DFT results

At the r2SCAN level, AlBa2Ge in #38 shows a total magnetic moment per atom of 0.19 μB per atom.